Calculated properties

Task: estimate the r2SCAN result for NiCu (C2/m).
Answer: density of states within about 0.2 eV of the Fermi level 0.842 states/eV per atom, mean Fermi velocity 2.890 10⁵ m/s, spin polarisation near the Fermi level -56.96 % and largest spin moment on one atom 0.404 μB

Task: estimate the HSEsol result for BaAg2Al2 (P4/nmm).
Answer: density of states within about 0.2 eV of the Fermi level 0.553 states/eV per atom

Q: What does vdW-DF2 give for the gamma′-Ni3Al (3 1 1) surface (Pm-3m) (slab thickness = 4.2 Å)?
A: The density of states within about 0.2 eV of the Fermi level is 1.149 states/eV per atom, the spin polarisation near the Fermi level is -26.41 % and the largest spin moment on one atom is 0.308 μB.

Task: estimate the optB88-vdW result for the In2Te (0 0 1) surface (C2/m) (slab thickness = 12.6 Å).
Answer: density of states within about 0.2 eV of the Fermi level 0.246 states/eV per atom

Q: What does LDA give for a (100)-oriented film of Sc5HfN4 (approximately 13 Å thick, indexed in the unit cell of the ordered structure)?
A: The density of states within about 0.2 eV of the Fermi level is 0.478 states/eV per atom.

Task: estimate the HSE06 result for the (11-20) surface of NiAuSnBi (P3m1) (8.4 Å film).
Answer: density of states within about 0.2 eV of the Fermi level 0.470 states/eV per atom

Q: What does r2SCAN give for ZrAu2Ga (Fm-3m) (remark: doubtful)?
A: The density of states within about 0.2 eV of the Fermi level is 0.348 states/eV per atom and the mean Fermi velocity is 7.523 10⁵ m/s.

Task: estimate the LDA result for the MgYScAl (1 1 0) surface (F-43m) (slab thickness = 7.5 Å).
Answer: density of states within about 0.2 eV of the Fermi level 0.915 states/eV per atom

Task: estimate the HSE06 result for the Ti2Al5 (1 0 0) surface (C2/m) (slab thickness = 11.3 Å).
Answer: density of states within about 0.2 eV of the Fermi level 0.411 states/eV per atom

Task: estimate the r2SCAN result for the TaMo (1 1 0) surface (P4mm) (slab thickness = 9.0 Å).
Answer: density of states within about 0.2 eV of the Fermi level 0.814 states/eV per atom

Q: What does r2SCAN give for the (001) surface of NpAs (Fm-3m) (11.4 Å film)?
A: The density of states within about 0.2 eV of the Fermi level is 1.241 states/eV per atom, the spin polarisation near the Fermi level is 91.64 % and the largest spin moment on one atom is 3.681 μB.

Task: estimate the HISS result for a (110)-oriented film of Fe2Ge (around 11 Å in thickness).
Answer: density of states within about 0.2 eV of the Fermi level 0.241 states/eV per atom, spin polarisation near the Fermi level 9.33 % and largest spin moment on one atom 3.155 μB